First-principles data

DFT (r2SCAN) gives an As<sub>Sn</sub> center in hexagonal Pt<sub>2</sub>SnSi<sub>2</sub> (space group P6<sub>3</sub>/mmc) (1-in-8 replacement) a lattice constant a of 4.049 Å, a lattice constant c of 12.34 Å, a mean distance from the doped site to its 6 nearest neighbours of 2.737 Å and a change in volume per atom of -0.562 %.

DFT (r2SCAN) gives ZrIr5 (space group P2/m) a lattice constant a of 3.914 Å, a lattice constant b of 3.905 Å, a lattice constant c of 6.248 Å, a density of 19.27 g/cm³, a mean distance to the nearest neighbour of 2.725 Å and a mean distance from Zr to its 12 nearest neighbours of 2.794 Å.

DFT (r2SCAN) gives BaVO3 (space group R-3m) a lattice constant a of 5.565 Å, a lattice constant c of 6.817 Å, a density of 6.437 g/cm³, a mean distance to the nearest neighbour of 2.131 Å and a mean distance from Ba to its 12 nearest neighbours of 2.783 Å.

rVV10 predicts that a Rh<sub>As</sub> center (3-fold site) in monoclinic As<sub>2</sub>Te<sub>3</sub> (1-in-12 replacement) has a lattice constant a of 14.40 Å, a lattice constant b of 4.107 Å, a lattice constant c of 10.25 Å, a mean distance from the doped site to its 3 nearest neighbours of 2.672 Å and a change in volume per atom of -1.545 %.

DFT (r2SCAN) predicts that Y substituting for Ta in TaSi2 (space group P3212) (1 in 9) has a lattice constant a of 4.823 Å, a lattice constant c of 6.640 Å, a mean distance from the doped site to its 10 nearest neighbours of 2.793 Å and a change in volume per atom of 3.057 %.

DFT (r2SCAN) predicts that a Li<sub>Cu</sub> center in orthorhombic SrCu<sub>2</sub>O<sub>3</sub> (space group Cmmm) (1-in-12 replacement) has a lattice constant a of 3.919 Å, a lattice constant b of 11.45 Å, a lattice constant c of 3.513 Å, a mean distance from the doped site to its 4 nearest neighbours of 1.980 Å and a change in volume per atom of -0.397 %.

r2SCAN+rVV10 gives a Pd<sub>Ge</sub> center in rhombohedral GeSb<sub>2</sub>Te<sub>4</sub> (space group R3m) (1-in-7 replacement) a lattice constant a of 4.202 Å, a lattice constant c of 42.56 Å, a mean distance from the doped site to its 3 nearest neighbours of 2.786 Å and a change in volume per atom of -1.857 %.

DFT (r2SCAN) predicts that O substituting for N (site 1 of 3) in Zr7C2N5 (space group P-1) (1 in 10) has a lattice constant a of 3.271 Å, a lattice constant b of 5.668 Å, a lattice constant c of 9.801 Å, a mean distance from the doped site to its 6 nearest neighbours of 2.383 Å and a change in volume per atom of 0.073 %.

hybrid DFT (HSE06) predicts that a Ge<sub>N</sub> center (site 1 of 2) in alpha-SrCN<sub>2</sub> (1-in-16 replacement) has a lattice constant a of 12.99 Å, a lattice constant b of 3.995 Å, a lattice constant c of 5.425 Å, a mean distance from the doped site to its nearest neighbour of 1.851 Å and a change in volume per atom of 4.913 %.

DFT (r2SCAN) gives a Sb<sub>Ge</sub> center in stannite Cu<sub>2</sub>ZnGeSe<sub>4</sub> (1-in-4 replacement) a lattice constant a of 5.622 Å, a lattice constant c of 11.27 Å, a mean distance from the doped site to its 4 nearest neighbours of 2.659 Å and a change in volume per atom of 2.252 %.

DFT-PBEsol gives a slab model of the (001) surface of Y<sub>2</sub>O<sub>3</sub> (~13 Å thick) a lattice constant a of 3.297 Å, a lattice constant b of 5.935 Å, a mean distance to the nearest neighbour of 2.196 Å and a height between the outermost atoms of 11.39 Å.

DFT-PBEsol predicts that monoclinic CoFe<sub>3</sub>PtNi<sub>3</sub> (space group Cm) has a lattice constant a of 8.750 Å, a lattice constant b of 5.034 Å, a lattice constant c of 4.398 Å, a density of 10.88 g/cm³, a mean distance to the nearest neighbour of 2.480 Å and a mean distance from Co to its 12 nearest neighbours of 2.523 Å.

DFT (r2SCAN) predicts that tetragonal Mn<sub>7</sub>InN<sub>2</sub> (space group P4/mmm) has a lattice constant a of 4.011 Å and a lattice constant c of 8.025 Å.

DFT (r2SCAN) predicts that an Ag<sub>Mg</sub> center (12-fold site) in anticotunnite Mg<sub>2</sub>Si (1-in-16 replacement) has a lattice constant a of 6.989 Å, a lattice constant b of 4.148 Å, a lattice constant c of 7.990 Å, a mean distance from the doped site to its 12 nearest neighbours of 2.978 Å and a change in volume per atom of -1.266 %.

DFT (r2SCAN) predicts that TaNb14Sn (space group P4/mmm) has a lattice constant a of 6.630 Å and a lattice constant c of 6.645 Å.

DFT (r2SCAN) gives orthorhombic TiV<sub>2</sub>Si<sub>6</sub> (space group C222) a lattice constant a of 4.603 Å, a lattice constant b of 7.936 Å, a lattice constant c of 6.387 Å, a density of 4.530 g/cm³, a mean distance to the nearest neighbour of 2.489 Å and a shortest distance between two atoms of 2.469 Å.

r2SCAN+rVV10 gives MoPt2Se5Te (space group Cm) a lattice constant a of 6.165 Å, a lattice constant b of 11.13 Å, a lattice constant c of 6.422 Å, a density of 8.023 g/cm³, a mean distance to the nearest neighbour of 2.482 Å and a β of the conventional cell of 108.7 °.

DFT (r2SCAN) predicts that tetragonal Ca<sub>4</sub>Sn<sub>2</sub>N (space group I4<sub>1</sub>/amd) has a lattice constant a of 4.873 Å, a lattice constant c of 28.96 Å, a density of 3.978 g/cm³, a mean distance to the nearest neighbour of 2.665 Å and a shortest distance between two atoms of 2.371 Å.

DFT (r2SCAN) predicts that hexagonal LaRh<sub>2</sub> (space group P6<sub>3</sub>/mmc) has a lattice constant a of 5.402 Å, a lattice constant c of 8.910 Å, a density of 10.17 g/cm³, a mean distance to the nearest neighbour of 2.848 Å and a shortest distance between two atoms of 2.696 Å.

DFT (r2SCAN) predicts that a Zn<sub>Al</sub> center (7-fold site) in hexagonal LaAl<sub>3</sub>Ge<sub>2</sub> (space group P6<sub>3</sub>/mmc) (1-in-18 replacement) has a lattice constant a of 4.546 Å, a lattice constant c of 13.41 Å, a mean distance from the doped site to its 7 nearest neighbours of 2.723 Å and a change in volume per atom of -0.410 %.

DFT (r2SCAN) gives a P<sub>S</sub> center (2-fold site) in triclinic Au<sub>5</sub>BiS<sub>4</sub> (space group P-1) (1-in-12 replacement) a lattice constant a of 4.312 Å, a lattice constant b of 7.759 Å, a lattice constant c of 7.678 Å, a mean distance from the doped site to its 2 nearest neighbours of 2.287 Å and a change in volume per atom of 1.208 %.

DFT (r2SCAN) gives a Pt<sub>Mn</sub> center in trigonal Ba<sub>3</sub>Mn<sub>2</sub>WO<sub>9</sub> (space group P-3m1) (1-in-4 replacement) a lattice constant a of 5.719 Å, a lattice constant c of 7.040 Å, a mean distance from the doped site to its 6 nearest neighbours of 2.058 Å and a change in volume per atom of 1.659 %.

r2SCAN+D3(BJ) predicts that a Se<sub>S</sub> center in molybdenite (MoS<sub>2</sub>) (space group P6<sub>3</sub>/mmc) (1-in-16 replacement) has a lattice constant a of 3.176 Å, a lattice constant c of 12.40 Å, a mean distance from the doped site to its 3 nearest neighbours of 2.517 Å and a change in volume per atom of 0.973 %.

hybrid DFT (HSE06) gives Se substituting for O (site 1 of 2) in Ca2ZrPbO6 (space group R3) (1 in 24) a lattice constant a of 5.768 Å, a lattice constant c of 14.73 Å, a mean distance from the doped site to its 4 nearest neighbours of 2.622 Å and a change in volume per atom of 3.628 %.

DFT (r2SCAN) gives KIrS2 (space group R3m) a lattice constant a of 3.693 Å and a lattice constant c of 20.50 Å.

DFT (r2SCAN) gives La2Pt6PdB (space group R-3m) a lattice constant a of 5.613 Å and a lattice constant c of 20.63 Å.

DFT (r2SCAN) gives a Br<sub>O</sub> center (4-fold site) in cubic In<sub>2</sub>Ge<sub>2</sub>O<sub>7</sub> (1-in-28 replacement) a lattice constant a of 9.967 Å, a mean distance from the doped site to its 4 nearest neighbours of 2.527 Å and a change in volume per atom of 7.189 %.

DFT (r2SCAN) predicts that an Ag<sub>Ta</sub> center in trirutile Ta<sub>2</sub>VO<sub>6</sub> (1-in-8 replacement) (remark: not the ground state) has a lattice constant a of 4.745 Å, a lattice constant c of 9.232 Å, a mean distance from the doped site to its 6 nearest neighbours of 2.286 Å and a change in volume per atom of -0.231 %.

r2SCAN+D3(BJ) gives orthorhombic ZrS<sub>2</sub> (space group Cmc2<sub>1</sub>) a lattice constant a of 3.673 Å, a lattice constant b of 6.360 Å, a lattice constant c of 11.80 Å, a density of 3.743 g/cm³, a mean distance to the nearest neighbour of 2.562 Å and a mean distance from Zr to its 6 nearest neighbours of 2.563 Å. In the lab, ZrS2 (phase not stated) shows a density of 3.87 g/cm³ (hexagonal).

DFT (r2SCAN) gives cubic TiNbMo<sub>2</sub> (space group Fm-3m) a lattice constant a of 6.378 Å, a density of 8.519 g/cm³, a mean distance to the nearest neighbour of 2.762 Å and a shortest distance between two atoms of 2.762 Å.

DFT (r2SCAN) gives a P<sub>Se</sub> center (next to 1 Cd and 3 Hg) in trigonal ordered Cd<sub>0.5</sub>Hg<sub>0.5</sub>Se<sub>0.75</sub>Te<sub>0.25</sub> (space group P3m1) (1-in-12 replacement) a lattice constant a of 4.396 Å, a lattice constant c of 14.52 Å, a mean distance from the doped site to its 4 nearest neighbours of 2.475 Å and a change in volume per atom of -1.225 %.

DFT-PBEsol predicts that rhombohedral ZnInPSe (space group R3m) has a lattice constant a of 4.090 Å, a lattice constant c of 19.93 Å, a density of 5.007 g/cm³, a mean distance to the nearest neighbour of 2.416 Å and a mean distance from Zn to its 4 nearest neighbours of 2.459 Å.